Simulation summary

amorphous InGaZnO4 cooled from the melt at 3 K/ps, O atom (bonded to 2 In, 1 Ga and 1 Zn; 3.69 Å from the defect) at an O vacancy (charge +2; the missing O was bonded to 3 In; nearest metals In at 1.9 Å, In at 2.3 Å, In at 2.3 Å, Ga at 3.0 Å and Ga at 3.5 Å) by r²SCAN (remark: not checked against measurements; a learned potential made the glass; without the cell's charged background, about 0.2 eV higher per unit of positive charge; with the core hole its sign may differ) → initial-state O 1s binding energy relative to the average for oxygen in the defect-free film -0.14 eV, defect-induced initial-state shift in the O 1s binding energy of the same atom -0.32 eV